Calculated properties

Task: estimate the DFT-HSE06 result for Mg2CdZnSe4 [Pmm2].
Answer: mean atomic volume 26.1 Å³/atom

Task: estimate the DFT-r2SCAN result for Zr2CO [P4/mmm] (remark: doubtful: the cell and its end members may not have kept one structure).
Answer: ZrC–ZrO mixing energy (Fm-3m endmembers as reference) -143.8 meV/atom